Simulation summary

Calculations on methoxo(methyl)bis(methylcyclopentadienyl)hafnium adsorbed on Ru(0001), with a quarter layer of O in hcp hollows (2×2) (1.01 nm² cell) with r²SCAN+rVV10 (remark: crowded by its periodic images) yield an adsorption-induced dipole moment per cell, positive if its positive end points away from the surface of 0.93 e Å, a ΔΦ of -1.68 eV, a ZPVE contribution to the adsorption energy of 0.00 eV and an entropy of adsorption in the harmonic approximation at 250 °C and 1 bar of -265 J/(mol K).
With ωB97M-V//r²SCAN+rVV10, we obtain for the reaction N-H* + HfCl4 → N-HfCl3* + HCl at a full inhibitor layer of aniline (bound by aniline + NH2* → C6H6N* + NH3; 3.8 per nm²), less one molecule per cell, on aminated m-HfO₂(001) with 3.8 bridging NH₂/nm² and 3.8 bridging OH/nm² (slab cell with a surface area of 1.06 nm²) (remark: not checked against measurements; the slab has a lower form) an ETS − E(separated reactants) of -0.98 eV, a ΔE‡ (from the adsorbed state) of 1.39 eV, a ΔETS = ETS(with inhibitor) − ETS(without inhibitor), best site on each surface of 0.09 eV, a reaction energy before product desorption, relative to the separated reactants of -1.45 eV and a reaction energy between isolated reactants and isolated products of -1.03 eV.
With transition-state theory on r²SCAN+rVV10, we obtain for the reaction [C8H17S]* + MoCl5 → Cl* + [C8H17S]MoCl4 at a full inhibitor layer of 1-octanethiol (bound by OctSH → C8H17S* + ½ H2; 6.1 per nm²) on clean (110) surface of tungsten (A = 1.48 nm², P = 10 Pa) (remark: not checked against measurements; a higher saddle may lie on the way; from a constrained structure, not a true saddle; the adsorbed precursor is ionized, so this holds only at about one per cell; the top may be a constrained point on the way into the layer; with estimated vibrations) an Arrhenius activation energy Ea with the adsorbed state as initial state, T = 400 °C of 2.39 eV, a log10 of the frequency factor for reaction of the adsorbed molecule in s⁻¹ at 400 °C of 11.4 and a log10 of the forward rate constant from the adsorbed state (s⁻¹) at 400 °C of -6.5.
Calculations on MoO2Cl2 adsorbed on a full inhibitor layer of benzoic acid (bound by PhCOOH + OH* → C7H5O2* + H2O; 3.4 per nm²), less one molecule per cell, on amorphous SiO₂ surface with an OH density of 4.1 nm⁻² (A = 1.45 nm², P = 10 Pa) with transition-state theory on r²SCAN+rVV10 (remark: not checked against measurements; one patch of a glass that a learned potential made; the slab has a lower form; with estimated vibrations) yield a log10 of the equilibrium fractional coverage by the intact molecule at 400 °C, ignoring reactions of -7.2.
With transition-state theory on optB88-vdW//r²SCAN+rVV10, we obtain for Mo(CO)6 adsorbed on a full inhibitor layer of bis(dimethylamino)dimethylsilane (bound by SiMe2(NMe2)2 → SiC4H12N* + C2H6N*; 1.1 per nm²), less one molecule per cell, on bare TiN(100) slab (slab cell with a surface area of 1.78 nm²) (remark: not checked against measurements; its electronic state is in doubt; with estimated vibrations) an Ea(molecular desorption, 250 °C) in the Arrhenius rate law of 1.55 eV, a 150 °C rate constant for desorption as the intact molecule, as log10(k/s⁻¹) of 0.4, a 250 °C rate constant for desorption as the intact molecule, as log10(k/s⁻¹) of 3.9 and a 350 °C rate constant for desorption as the intact molecule, as log10(k/s⁻¹) of 6.3.
Calculations on the reaction Ru(acac)3 → Ru(acac)2* + acac* (Ru(acac)3 = tris(acetylacetonato)ruthenium) on clean (111) surface of copper (A = 1.48 nm², P = 10 Pa) with transition-state theory on optB88-vdW//r²SCAN+rVV10 (remark: r2SCAN+rVV10 missed its lab check on sticking probabilities; a lower, reacted state exists; the saddle may be that of another motion) yield an Arrhenius activation energy Ea with the adsorbed state as initial state, T = 250 °C of 0.41 eV, a log10 of the forward rate constant from the adsorbed state (s⁻¹) at 250 °C of 8.7, a log10 of the rate constant of the reverse reaction in s⁻¹ at 250 °C of 3.3 and a log10(forward TOF / s⁻¹) at 250 °C, without the back reaction of -1.1.
Calculations on (1-ethyl-1,4-cyclohexadiene)(ethylbenzene)ruthenium adsorbed on Al₂O₃ (amorphous, 7.2 surface F per nm²) (slab cell with a surface area of 1.11 nm²) with r²SCAN+rVV10 (remark: not checked against measurements; one patch of a glass that a learned potential made; the slab has a lower form) yield a ΔE_ads for the molecularly adsorbed state (negative = stable) of -1.46 eV.
Calculations on MoOCl4 adsorbed on hydroxylated hexagonal La2O3(0001), with 10.0 OH per nm² (1.20 nm² cell) with HSE06-D3(BJ)//r²SCAN+rVV10 (remark: not checked against measurements; includes a surface proton's move; the adsorbed molecule has a nearly broken bond; the slab has a lower form; the surface has many forms, and lower ones may exist) yield a ΔE_ads for the molecularly adsorbed state (negative = stable) of -3.79 eV.